Simulation summary

crystal  case  functional  remark  diameter of the widest opening once the most weakly held molecule is removed [Å]  fraction of the surface covered by the molecules' van der Waals spheres  diameter of the widest opening [Å]  mean height of the molecules' top atoms above the surface [Å]
bare molybdenum(110)  full inhibitor layer of butyl(dimethylamino)dimethylsilane (bound by SiMe2(nBu)(NMe2) → SiC8H20N* + ½ H2), supercell area 1.54 nm², surface density 2.0 molecules per nm²  r²SCAN+rVV10  -  3.0  0.95  1.3  6.8
bare W(110)  full inhibitor layer of HCOOH (bound by HCOOH → CHO2* + ½ H2), 1.48 nm² cell, 7.4 molecules per nm²  r²SCAN+rVV10  the full layer is bonded otherwise than a lone molecule  2.2  0.95  0.5  3.8
bare ruthenium(0001)  full inhibitor layer of 1-hexyne (bound by BuCCH → C6H9* + ½ H2), supercell area 1.57 nm², surface density 6.3 molecules per nm²  r²SCAN+rVV10  -  1.7  1  0.1  7.8
bare copper(111)  full inhibitor layer of iodoethane (bound by EtI → C2H5* + I*), supercell area 1.48 nm², surface density 2.7 molecules per nm²  r²SCAN+rVV10  -  5.1  0.83  1.5  3.8
TiN(100) (clean surface)  full inhibitor layer of diethyl disulfide (bound by Et2S2 → 2 C2H5S*), supercell area 1.78 nm², surface density 2.8 molecules per nm²  r²SCAN+rVV10  its electronic state is in doubt  2.7  0.97  0.9  5.3
a-Al$_2$O$_3$ with an OH site density of 7.2 sites/nm²  full inhibitor layer of octylphosphonic acid (bound by OctPO3H2 → OctPO3H2*), supercell area 1.11 nm², surface density 4.5 molecules per nm²  r²SCAN+rVV10  one patch of a glass that a learned potential made; some protons have moved; the slab has a lower form  1.6  0.99  0.8  12.2
a-SiO$_2$ with an OH site density of 4.1 sites/nm²  full inhibitor layer of (dimethylamino)dimethyl(3,3,3-trifluoropropyl)silane (bound by SiMe2(C2H4CF3)(NMe2) + H* → SiC5H10F3* + C2H7N), supercell area 1.45 nm², surface density 2.1 molecules per nm²  r²SCAN+rVV10  one patch of a glass that a learned potential made; the slab has a lower form  5.6  0.83  3.3  4.1